First-principles data

- chlorinated rutile TiO2(110), with 2.6 terminal Cl and 2.6 bridging Cl per nm², surface Ti atom (bonded to 5 O, and to F of the adsorbate; 2.4 Å below the adsorbate-free surface's top heavy atom) beside reacted F2 (split into 2 × F (on Ti)), coverage 0.87 per nm²: HSE06 ΔSCF on r²SCAN+rVV10 geometries (remark: its lab check passed, but had no case like this; the substrate's Ti line converged slowly; other products may be lower; less sure for a transition metal in a compound) XPS chemical shift of Ti 2p3/2 from the substrate component -0.16 eV
- (111)-oriented TiN with one NH on every N site of the next growth layer, surface Ti atom (bonded to 3 N, and to 2 O of the adsorbate; 0.9 Å above the adsorbate-free surface's top heavy atom) beside intact adsorbed RuO4, coverage 1.08 per nm²: RPBE ΔSCF on r²SCAN+rVV10 geometries (remark: its lab check passed, but had no case like this; an idealized termination; a bond of the surface opens) XPS chemical shift of Ti 2p3/2 from the substrate component 0.80 eV
- bare C54-TiSi2(001), surface Ti atom (bonded to 8 Si, and to Cl and Mo of the adsorbate; level with the adsorbate-free surface's top heavy atom; one of 2 alike) beside intact adsorbed MoCl5, coverage 0.64 per nm²: PBEsol ΔSCF on r²SCAN+rVV10 geometries (remark: its lab check passed, but had no case like this; the thin slab distorts; the surface is metastable, as it has a lower form; at best metastable, as a reacted form is lower) XPS chemical shift of Ti 2p3/2 from the substrate component 0.63 eV
- bare (0001)-oriented ruthenium surface, Ti atom (bonded to 4 F, and to Ru of the surface) of intact adsorbed TiF4, coverage 0.99 per nm²: r²SCAN ΔSCF on r²SCAN+rVV10 geometries (remark: not checked against measurements; less sure for a transition metal in a compound) work-function-corrected Ti 2p3/2 binding energy shift vs. Ti with 4 bonded F neighbours in TiF₄ vapour (Φ of the adsorbate-free surface added) -6.50 eV, titanium 2p3/2 chemical shift (initial-state part, relative to titanium bonded to 4 F in TiF₄ vapour, after adding the work function of the surface without adsorbates) -1.51 eV, final-state (FS) term of the Ti 2p3/2 CLS (ref. Ti bound to 4 F in TiF₄ gas, adsorbate-free surface WF added) -4.99 eV
- GaAs(110) fully covered with Ga-OH and As-H groups (one OH per top Ga, one H per top As), Ti atom (in Cl3Ti; bonded to 3 Cl, and to O of the surface) of the adsorbed product of the step O-H* + TiCl4 → O-TiCl3* + HCl, coverage 0.74 per nm²: r²SCAN ΔSCF on r²SCAN+rVV10 geometries (remark: not checked against measurements; the surface is metastable, as it has a lower form; the product may have lower forms; less sure, as electrons probably drifted into a level that the hole pulls down; less sure for a transition metal in a compound) XPS chemical shift of Ti 2p3/2 vs. Ti bonded to 4 Cl in TiCl₄(g) -2.74 eV, final-state relaxation contribution to the Ti 2p3/2 chemical shift from titanium bonded to 4 chlorine atoms in the free TiCl₄ molecule -1.82 eV
- bare CoSi2(111), ending in a Si-Co-Si trilayer, Ti atom (bonded to 4 Br, and to Co and 3 Si of the surface) of intact adsorbed TiBr4, coverage 0.91 per nm²: r²SCAN ΔSCF on r²SCAN+rVV10 geometries (remark: not checked against measurements; partly dissociated, with a bond stretched by over 18%; at best metastable, as a reacted form is lower; less sure for a transition metal in a compound) work-function-corrected Ti 2p3/2 binding energy shift vs. Ti with 4 bonded Br neighbours in TiBr₄ vapour (Φ of the adsorbate-free surface added) -3.77 eV, titanium 2p3/2 chemical shift (initial-state part, relative to titanium bonded to 4 Br in TiBr₄ vapour, after adding the work function of the surface without adsorbates) -0.39 eV, final-state (FS) term of the Ti 2p3/2 CLS (ref. Ti bound to 4 Br in TiBr₄ gas, adsorbate-free surface WF added) -3.38 eV
- bare monoclinic HfO2(-111), Ti atom (in Cl3Ti; bonded to 3 Cl, and to 2 O of the surface) of the adsorbed product of the step TiCl3* → TiCl2* + Cl* (earlier: TiCl4 dissociates at its bond to Cl), coverage 0.76 per nm²: HSE06 ΔSCF on r²SCAN+rVV10 geometries (remark: not checked against measurements; the product may have lower forms; less sure, as electrons probably drifted into a level that the hole pulls down; less sure for a transition metal in a compound) XPS chemical shift of Ti 2p3/2 vs. Ti bonded to 4 Cl in TiCl₄(g) -1.69 eV
- germanium (100) surface (2×1) whose dimers each carry one hydrogen atom and one OH group, with all the groups on the same side of the row, Ti atom (in Cl3Ti; bonded to 3 Cl, and to O of the surface) of the adsorbed product of the step O-H* + TiCl4 → O-TiCl3* + HCl, coverage 0.78 per nm²: r²SCAN ΔSCF on r²SCAN+rVV10 geometries (remark: not checked against measurements; the product may have lower forms; less sure, as electrons probably drifted into a level that the hole pulls down; less sure for a transition metal in a compound) XPS chemical shift of Ti 2p3/2 vs. Ti bonded to 4 Cl in TiCl₄(g) -3.07 eV, final-state relaxation contribution to the Ti 2p3/2 chemical shift from titanium bonded to 4 chlorine atoms in the free TiCl₄ molecule -2.09 eV